Computed values

transition-state theory on rev-vdW-DF2//r2SCAN+rVV10 run on clean C54-TiSi2(001), reaction [C4H10O3P]* + Ru(tmm)(CO)3 → [C4H10O3P]Ru(tmm)(CO)2* + CO (Ru(tmm)(CO)3 = tricarbonyl(trimethylenemethane)ruthenium) at a full inhibitor layer of butylphosphonic acid (bound by BuPO3H2 → PC4H10O3* + H*; 3.8 per nm²), less one molecule per cell,, in-plane cell area 1.57 nm², pressure of the gas 10 Pa (remark: not checked against measurements; an unconfirmed saddle; the slab has a lower form; with estimated vibrations) finished: activation energy of the reaction from the adsorbed state, from the local Arrhenius slope at 250 °C = 1.75 eV, log10 of the first-order rate constant for reaction of the adsorbed species, in s⁻¹, at 250 °C = -5.4, log10 of the reverse rate constant in s⁻¹ at 250 °C = 8.5, lg of the reactive collision probability at the surface at 250 °C = -18.9
LAK with a full core hole on r2SCAN geometries run on amorphous form of InGaZnO4, O atom (neighbours Ga at 1.90 Å (which has 4 O), Ga at 2.00 Å (5 O), In at 2.11 Å (5 O), Zn at 2.25 Å (5 O)), quenched sample no. 3, free of defects, convolved with a 1 eV broadening function, energies calibrated on the observed peak of ZnO (remark: such values missed their lab check; a learned potential made the glass) finished: O K-edge onset energy (σ = 0.25 Mb) = 532.49 eV, center of gravity of the O K-edge absorption from 528 to 548 eV = 538.55 eV, O K-edge XANES peak energy (peak 1 of 2) = 534.2 eV, O K-edge NEXAFS peak energy (2nd peak out of 2) = 537.7 eV
r2SCAN+rVV10 run on tetragonal (P42/nmc) Hf0.5Zr0.5O2:Er with Er at a cation-site fraction of 6.25% and compensating V_O at an O-site fraction of 1.56%, lattice-matched to the polar phase's (001) plane under 0% biaxial strain, own minimum-energy orientation, cation disorder from a single Hf15Zr15Er2O63 SQS (remark: not checked against measurements; the tetragonal cell is distorted, and is tetragonal only on average) finished: one third of the trace of the optical dielectric tensor = 4.83
optB88-vdW on rev-vdW-DF2 geometries run on bare Mo(110), ordered monolayer of the thiol C8H18S (R-SH → RS* + ½ H2, R = octyl), 4.09 molecules per nm², 2 per cell (remark: not checked against measurements; noisy by about 0.05 eV) finished: substrate workfunction (WF) before SAM deposition = 4.85 eV
RPA@PBEsol//r2SCAN+rVV10 run on H2S on Ru(0001)-(1×1)-H with H in fcc hollow sites, coverage 0.99 × 10¹⁴ cm⁻², molecular state (remark: not checked against measurements) finished: adsorption energy, negative when adsorption is favourable = -0.11 eV
r2SCAN on HSE06 geometries run on β-trisilicon tetranitride, P_Si, charge -2, spin 1/2, about C1 symmetry, nucleus: Si with 4 N at 1.73 to 1.74 Å, 5.55 Å from the atom with the most spin (remark: this charge is never the stable one; the isotropic part lacks core polarization) finished: ²⁹Si Fermi contact term = -6.69 MHz, anisotropic HF interaction constant b for ²⁹Si (defined by A∥ = a + 2b) = -0.21 MHz
r2SCAN + T-matrix run on cubic indium monophosphide [#216], vacant In lattice site, in the q = -3 charge state (remark: not checked against measurements; the defect's scattering is probably a little low; a weak resonance can come from the cell's size; the change in the bonds probably reaches beyond the atoms calculated; a lower structure may have been missed; this charge state may not be the stable one) finished: resonance frequency for phonon scattering = 3.0 THz
PBEsol on rescaled r2SCAN geometries run on nickel monosilicide (NiSi) [#62], unsupported 0.56-nm-thick nanosheet with (001) faces, made, atomic layers: 8, termination: Si on Ni (both surfaces), as-cut outer layer spacing: 0.59 Å (remark: this method missed its lab check on elements' work functions) finished: WF = 4.34 eV
transition-state theory on r2SCAN+rVV10 run on hydroxylated monoclinic ZrO2(-111) with 4.5 bridging OH nm⁻², reaction C3H9Si* + H2 → C3H10Si + H* at a full inhibitor layer of (dimethylamino)trimethylsilane (bound by SiMe3(NMe2) + H* → SiC3H9* + C2H7N; 3.0 per nm²), in-plane cell area 1.33 nm², pressure of the gas 10 Pa (remark: this method missed its lab check on layers' densities and losses; with estimated vibrations) finished: log10 of the net rate per site in s⁻¹ at 150 °C, for this reaction in the absence of competing ones = -22.1, log10 of the net rate per site in s⁻¹ at 250 °C, for this reaction in the absence of competing ones = -17.3, log10 of the net rate per site in s⁻¹ at 350 °C, for this reaction in the absence of competing ones = -14.1, log10 of the net rate per site in s⁻¹ at 450 °C, for this reaction in the absence of competing ones = -11.7
r2SCAN+rVV10 run on amorphous HfO2 film surface with an areal OH density of 6.7/nm², reaction Hf(NEtMe)4 → HfC12H32N4(H)* (in which the surface's O-H bond parts, with what it took from the surface in brackets; Hf(NEtMe)4 = tetrakis(ethylmethylamido)hafnium) at a full inhibitor layer of bis(dimethylamino)dimethylsilane (bound by SiMe2(NMe2)2 + H* → SiC4H12N* + C2H7N; 1.7 per nm²), less one molecule per cell,, 1.19 nm² of surface per supercell (remark: not checked against measurements; one patch of a glass that a learned potential made) finished: ΔE‡ relative to the separated reactants = -1.43 eV, transition-state energy difference between the inhibited and uninhibited surfaces (inhibited − uninhibited, each at its best site) = 0.18 eV
ωB97M-V//r2SCAN+rVV10 run on bare anatase TiO2(101), reaction Ti(OCH3)2* + CH3OH(g) → Ti(OCH3)3* + H* (on O) at a top Ti atom (originally bonded to 5 O), 1.55 nm² cell (remark: not checked against measurements; a state may be metastable; the last uptake includes an O atom's return to its site) finished: reaction energy ΔE for taking up the ligand = -0.53 eV
rev-vdW-DF2 run on the reaction BO* → B* + O* on Co/Si-terminated CoSi(100) finished: length of the breaking B-O bond in the transition state = 2.28 Å, absolute value of the transition-state imaginary frequency, frozen slab = 189 cm⁻¹, total net Bader charge of the adsorbed species in the TS geometry = -1.41 e, change in forward activation energy on including zero-point energy = -0.05 eV
HISS run on regular Ga-O bond near the interface of amorphous Al2O3 on β-Ga2O3(-201), 1.8 Å into the β-Ga2O3 from interface 1, total charge 0, reaction: Ga-O + H2 → Ga-H + H-O (remark: one path at one site in one model; the products have a lower arrangement; not checked against measurements) finished: Ea,rev = 0.27 eV
rev-vdW-DF2 run on OH-terminated α-cristobalite SiO2(101) with 4.9 single Si-OH groups per nm², band of the antisymmetric Ru-C stretch of CH bonded to two C and Ru (one mode per cell) at the reacting site after the step O-H* + RuCp2 → O-Ru(C5H5)* + CpH, computational cell 1.6 nm² in area (remark: not checked against measurements; the product may have lower forms) finished: IIR per cell (E ⊥ surface) = 1.5 km/mol
LDA on r2SCAN geometries run on SiC [P63mc], single Shockley stacking fault (4,2) on (0001), 6H polytype, Zhdanov numbers counted towards the Si face, with 2×10²⁰ free electrons per cm³ (remark: not checked against measurements) finished: planar fault energy = -8.9 mJ/m²
LAK on r2SCAN geometries run on amorphous In-Ga-Zn oxide (In:Ga:Zn = 1:1:4), O atom (bonded to 2 In and 1 Zn; 2.78 Å from the defect) at an O vacancy holding one H (charge +1; as H on metal; the missing O was bonded to 1 In, 1 Ga and 2 Zn; nearest metals Ga at 1.9 Å, Zn at 2.0 Å, In at 2.5 Å, Zn at 2.6 Å and Zn at 3.3 Å) (remark: such values missed their lab check; a learned potential made the glass) finished: oxygen-17 quadrupolar coupling C_Q = 4.79 MHz